With r2SCAN + transition-state theory with a kT/h prefactor, we obtain for an oxygen vacancy close to the Si(001)–SiO2 interface in structural model 3 (0.1 Å into the amorphous SiO2 from interface 1, total charge 0, reaction: Si-Si + H2O → Si-OH + H-Si) (remark: one path at one site in one model; not checked against measurements) a log10(k_forward [s⁻¹]), ZPE included, at 125 °C of -7.4, a log10(k_forward [s⁻¹]), ZPE included, at 400 °C of 1.1, a log10(k_reverse [s⁻¹]) at 125 °C, incl. ZPE of -17.0 and a log10(k_reverse [s⁻¹]) at 400 °C, incl. ZPE of -4.6. Calculations on an O vacancy near the (11-20)-oriented 4H-SiC/SiO2 interface (3.2 Å into the amorphous SiO2 from interface 1, total charge 0, reaction: Si-Si + H2 → Si-H + H-Si) with RPBE + transition-state theory with a kT/h prefactor (remark: one path at one site in one model; may include a change elsewhere in the stack; not checked against measurements) yield a log10(k_forward [s⁻¹]), ZPE included, at 125 °C of -20.6, a log10(k_forward [s⁻¹]), ZPE included, at 400 °C of -6.7, a log10(k_reverse [s⁻¹]) at 125 °C, incl. ZPE of -15.6 and a log10(k_reverse [s⁻¹]) at 400 °C, incl. ZPE of -3.7.